First-principles data

Task: estimate the r²SCAN+rVV10 result for AgBa2Sb [Fm-3m, cubic].
Answer: calculated smallest direct gap including spin–orbit coupling (SOC) 0.79 eV